DFT results

H₄CuO₂Cl₂ (space group Pmna, orthorhombic) (pressurized to 5 GPa) was studied in r2SCAN+D3(BJ), where its longest distance from Cl to its first shell of neighbours equals 2.289 Å and its change in volume equals -12.72 %.